Formula, Space group, Method, Result, expt.
GdScAl2, P4/mmm, r²SCAN, theoretical density 4.93 g/cm³; energy above the lowest-energy combination of other phases 40 meV per atom; cohesive energy 4.24 eV/atom; N(E_F) 0.30 per eV per atom, -
Ac3HfAs5, P63/mcm, GGA-PBEsol, theoretical density 9.12 g/cm³; N(E_F) 0.22 per eV per atom, -
TcO(SO4)·H2O, P-1, r²SCAN, theoretical density 3.28 g/cm³; energy above the lowest-energy combination of other phases 36 meV per atom; cohesive energy 4.40 eV/atom; N(E_F) 0.07 per eV per atom, -
KWF7, Cmcm, r²SCAN, theoretical density 3.64 g/cm³; cohesive energy 4.65 eV/atom, -
Ba2CoSbO6, C2/m, r²SCAN, theoretical density 6.62 g/cm³; energy above the lowest-energy combination of other phases -17 meV per atom; cohesive energy 5.06 eV/atom, -
NaSrAs, P-62m, r2SCAN+rVV10, theoretical density 3.85 g/cm³; energy above the lowest-energy combination of other phases -78 meV per atom; cohesive energy 3.12 eV/atom, -
PdPtI4, P42/m, optB86b-vdW, theoretical density 6.52 g/cm³; energy above the lowest-energy combination of other phases 79 meV per atom, -
GdPt2, Pnma, r²SCAN, theoretical density 15.17 g/cm³; cohesive energy 6.15 eV/atom; N(E_F) 0.57 per eV per atom, -
CaPd3Al2, P6/mmm, r²SCAN, theoretical density 6.45 g/cm³; cohesive energy 4.47 eV/atom; N(E_F) 0.23 per eV per atom, -
HgZnCrCl4, I-4, r2SCAN+U, theoretical density 4.37 g/cm³; energy above the lowest-energy combination of other phases 68 meV per atom, -
Na2TiBr6, R3, r2SCAN+rVV10, theoretical density 3.68 g/cm³; cohesive energy 3.27 eV/atom, -
Rh4B, Cmcm, r²SCAN, theoretical density 11.33 g/cm³; energy above the lowest-energy combination of other phases 64 meV per atom; cohesive energy 5.71 eV/atom; N(E_F) 1.18 per eV per atom, -
BaBeTe2, C2/c, r²SCAN, theoretical density 5.21 g/cm³; energy above the lowest-energy combination of other phases 125 meV per atom; cohesive energy 3.76 eV/atom, -
Ag2MoO4, Fddd, GGA-PBE, theoretical density 4.89 g/cm³; energy above the lowest-energy combination of other phases -25 meV per atom; cohesive energy 4.60 eV/atom, Ag2MoO4 (Fd-3m): density 6.18 g/cm³
PaAl3, P63/mmc, r²SCAN, theoretical density 6.67 g/cm³; energy above the lowest-energy combination of other phases -12 meV per atom; cohesive energy 4.57 eV/atom; N(E_F) 0.94 per eV per atom, -
BaMg4Ge3, P4/mmm, r²SCAN, theoretical density 4.01 g/cm³; energy above the lowest-energy combination of other phases -7 meV per atom; cohesive energy 3.05 eV/atom; N(E_F) 0.07 per eV per atom, -
Cs4CuO4, P-1, r²SCAN, theoretical density 4.94 g/cm³; energy above the lowest-energy combination of other phases 62 meV per atom; cohesive energy 3.09 eV/atom, -
Ba5Te3F4, P4/mmm, r²SCAN, theoretical density 5.49 g/cm³; energy above the lowest-energy combination of other phases 30 meV per atom; cohesive energy 4.84 eV/atom, -
LaNiSn, Pnma, r²SCAN, theoretical density 7.81 g/cm³; energy above the lowest-energy combination of other phases -5 meV per atom; cohesive energy 4.60 eV/atom; N(E_F) 0.69 per eV per atom, -
YMnGe, P4/nmm, r²SCAN, theoretical density 5.98 g/cm³; energy above the lowest-energy combination of other phases -48 meV per atom; cohesive energy 4.46 eV/atom; N(E_F) 0.25 per eV per atom, -
CrWCl6, P2/m, r2SCAN+U+rVV10, theoretical density 3.98 g/cm³; energy above the lowest-energy combination of other phases 3 meV per atom, -
NiHfF6, Fm-3m, r2SCAN+U, theoretical density 4.58 g/cm³; energy above the lowest-energy combination of other phases 19 meV per atom, -
Cs2LiScAu6, Fm-3m, r2SCAN+rVV10, theoretical density 9.11 g/cm³; energy above the lowest-energy combination of other phases 380 meV per atom; cohesive energy 3.16 eV/atom; N(E_F) 0.00 per eV per atom, -
CsMnAu4Zn3, Cm, r²SCAN, theoretical density 9.88 g/cm³; cohesive energy 2.71 eV/atom; N(E_F) 0.37 per eV per atom, -